HISS predicts that H at an interstitial site in amorphous In-Ga-Mg oxide (In:Ga:Mg = 1:1:1 at. ratio) (18 sites able to capture electrons sampled, E_F − E_CBM = 0) (remark: a learned potential made the glass; not checked against measurements) has a percentage of sites whose stable charge state is -1 of 56 % and a percentage of sites whose stable charge state is +1 of 44 %.